Simulation summary

atomic Br adsorbed on Sc/Si-terminated ScSi(010) (axes c < a < b) / detailed balance with unit sticking on optB88-vdW//rev-vdW-DF2 (remark: the same calculation in rev-vdW-DF2 missed its lab check on binding energies) / desorption rate constant at 200 °C, log10(k/s⁻¹) -32.7 / desorption rate constant at 300 °C, log10(k/s⁻¹) -24.6 / desorption rate constant at 400 °C, log10(k/s⁻¹) -18.9
CH3F on Al/Cu-terminated η2-CuAl(001) (axis setting b < c < a) / detailed balance with unit sticking on rev-vdW-DF2 (remark: this method missed its lab check on binding energies) / desorption rate constant at 200 °C, log10(k/s⁻¹) 11.6 / desorption rate constant at 300 °C, log10(k/s⁻¹) 12.0 / desorption rate constant at 400 °C, log10(k/s⁻¹) 12.4
SiF2/Pt(111) / detailed balance with unit sticking on rev-vdW-DF2 (remark: this method missed its lab check on binding energies) / desorption rate constant at 200 °C, log10(k/s⁻¹) -17.3 / desorption rate constant at 300 °C, log10(k/s⁻¹) -11.3 / desorption rate constant at 400 °C, log10(k/s⁻¹) -7.2
SiH3Br on the Si/Ti-terminated C54 TiSi2(131) surface (a < b < c setting) / detailed balance with unit sticking on r2SCAN+rVV10//rev-vdW-DF2 (remark: the same calculation in rev-vdW-DF2 missed its lab check on binding energies; some starts fell apart, so it may be short-lived) / desorption rate constant at 200 °C, log10(k/s⁻¹) -1.4 / desorption rate constant at 300 °C, log10(k/s⁻¹) 1.7 / desorption rate constant at 400 °C, log10(k/s⁻¹) 3.8